DFT results

[PBEsol] Ti₄C₃O [R3̄m]: volume = 9.9 Å³/atom